DFT results

BaB5O7F3 [Cmc21]; r²SCAN; C44: 7.0 GPa; C55: 89.6 GPa; C66: 5.6 GPa